When Zn25Cd2 in Cm (far pair) is calculated with HSE06 (remark: doubtful: it includes the strain energy of another functional's geometry), the energy of the pair relative to the two isolated defects is 0.082 eV.

When Mg2Cd4Hg2AsTe7 in P1 (far pair) is calculated with r2SCAN+D3(BJ)-ATM+SOC (remark: doubtful: it includes the strain energy of another functional's geometry), the energy of the pair relative to the two isolated defects is 0.038 eV.

We ran r²SCAN on Be25As2Te27 in Imm2, orthorhombic (middle pair) (remark: doubtful) and found that its energy of the pair relative to the two isolated defects is -0.229 eV.

When Zn8CdSe9 in P1, triclinic (widely separated impurity pair) is calculated with PBEsol, the energy of the pair relative to the two isolated defects is -0.013 eV.